Simulation summary

PtS2 in P-3m1, freestanding sheet, 2 layers by DFT (PBE) => ionization energy 5.3 eV